Q: What does HSE06 give for the point defect Zn_Hf^{0} (next to 3 Hf, 1 Sc and 12 Zn) in Sc-Hf-Zn compound ScHf3Zn8 in P3m1, trigonal (36-atom cell)?
A: The density of states within about 0.4 eV of the Fermi energy is 0.588 states/eV per atom.

Task: estimate the r2SCAN result for Cu2 Ge1 Ni1 S4 in Fmm2, orthorhombic.
Answer: density of states within about 0.4 eV of the Fermi energy 0.467 states/eV per atom and spin polarization around the Fermi energy -35.14 %